Computed values

- C on the N site at the 180° domain boundary on the (10-10) plane in wurtzite AlN, the zigzag inversion boundary IDB*, at +4% biaxial strain across the polar axis, charge -1, one defect per 94 Å² of wall: r²SCAN+rVV10 shortest bond of C (at its best place at the wall) 1.93 Å, Bader charge of C (at its best place at the wall) -3.11 e, shortest bond of C (in its preferred domain) 1.93 Å, Bader charge of C (in its preferred domain) -3.09 e